Compound & Case & Functional & Remark & Segregation energy from a substitutional site in bulk RuAl (negative if bound) [eV] \\
\hline
Mn_Al at the RuAl(110)/α-quartz SiO₂(0001) coincidence interface with O-terminated SiO₂ & substituting for Al 0.6 Å from the interface plane, one solute atom per 1.26 nm², matched at 10:6 surface cells, rotated by 0°, SiO2 strained by 1.1% and -1% & r2SCAN & not checked against measurements; an idealized interface, with no sites tried inside the SiO2; the partner has distorted; the host has moments that may be an artifact; the interface was relaxed in a higher electronic state & -0.20 \\